Calculated properties

At the PBEsol ΔSCF on r²SCAN geometries level, Se on As's site in zinc-blende GaAs (F-43m) (charge +1, atom: As with 4 Ga at 2.43 to 2.47 Å, 4.0 Å from the defect) (remark: such values missed their lab check; one k-point can split like atoms by about 0.3 eV) shows an As 3d core-level shift (CLS) referenced to the ideal bulk crystal of 0.26 eV.